DFT results

crystal & symmetry & case & theory & ⟨d$_{NN}$⟩ [Å] & distance between the top and bottom atomic planes of the slab [Å] & min. internuclear distance [Å] \\
\hline
PtPdNa$_{4}$As$_{4}$ & #12 & (100) surface, 13.6 Å thick layer & DFT-PBE & 2.724 & 11.91 & 2.488 \\
TiZrO$_{4}$ & #119 & (100) surface, 3.9 Å thick layer & DFT-PBE & 1.907 & 3.241 & 1.789 \\